| Compound | Space group | System | Functional | Remark | Energy to exchange two nearby atoms [eV] |
|---|---|---|---|---|---|
| Heusler Ni2TiGa | Fm-3m | Ga and Ni on each other's sites, charge: 0 | DFT (r2SCAN) | - | 1.61 |
| tau-manganese aluminum | P4/mmm | pair of Al_Mn and Mn_Al antisite defects, charge: 0 | DFT (r2SCAN) | - | 1.11 |
| monoclinic Y2MoO6 | - | pair of Mo_Y and Y_Mo antisite defects, charge: 0 | DFT (r2SCAN) | - | 2.51 |
| orthorhombic perovskite scandium aluminate | - | pair of Al_Sc and Sc_Al antisite defects, charge: 0 | DFT (r2SCAN) | - | 2.11 |
| wolframite-type scandium niobate | - | pair of Nb_Sc and Sc_Nb antisite defects, charge: 0 | DFT (r2SCAN) | - | 0.87 |
| rhombohedral ZnGa4As4S | R3m | pair of Ga_Zn and Zn_Ga antisite defects, charge: 0 | DFT (r2SCAN) | - | 0.49 |
| 1:2 ordered perovskite barium nickel niobate | - | pair of Nb_Ni and Ni_Nb antisite defects, charge: 0 | r2SCAN+U | - | 1.21 |
| triclinic ordered Hf0.75Zr0.25O2 | P1 | pair of Hf_Zr and Zr_Hf antisite defects, charge: 0 | DFT (r2SCAN) | - | 0.00 |
| oP10-chromium tetraboride | - | pair of B_Cr and Cr_B antisite defects, charge: 0 | DFT (r2SCAN) | ends as another defect, in which an exchanged atom lies far from the site that it was given | 6.21 |
| hexagonal PrCd2 | P6/mmm | pair of Cd_Pr and Pr_Cd antisite defects, charge: 0 | DFT (r2SCAN) | - | 1.74 |
| tetragonal Ag2CdSiTe4 | I-42m | pair of Ag_Cd and Cd_Ag antisite defects, charge: 0 | r2SCAN+rVV10 | - | 0.12 |
| orthorhombic Mg2Al4Si5O18 | Cccm | pair of Al_Si and Si_Al antisite defects, charge: 0 | DFT (r2SCAN) | - | 0.79 |
| rhombohedral TiTaC2 | R-3m | pair of Ta_Ti and Ti_Ta antisite defects, charge: 0 | DFT (r2SCAN) | - | -0.06 |
| cubic Sc3GaC | Pm-3m | pair of Ga_Sc and Sc_Ga antisite defects, charge: 0 | DFT (r2SCAN) | - | 5.56 |
| orthorhombic ordered Cd0.2Zn0.8Te0.8S0.2 | Imm2 | pair of Cd_Zn and Zn_Cd antisite defects, charge: 0 | r2SCAN+rVV10 | - | 0.14 |
| hexagonal Th7Os3 | P63mc | pair of Os_Th and Th_Os antisite defects, charge: 0 | DFT (r2SCAN) | ends as another defect, in which an exchanged atom lies far from the site that it was given | 4.06 |